Simulation summary

H interstitial near the amorphous HfO2/amorphous In2O3 interface, 2.3 Å into the amorphous In2O3 from interface 1, bonded to 1 O at charge +1, bonded to 2 In at charge -1 by TASK (remark: one site in one model; one charge is only metastable; includes a wider rearrangement of the stack; its depth differs with its charge; the same calculation in HSE06 missed its lab check) -> transition level above valence band of amorphous In2O3 (+1/-1) 2.71 eV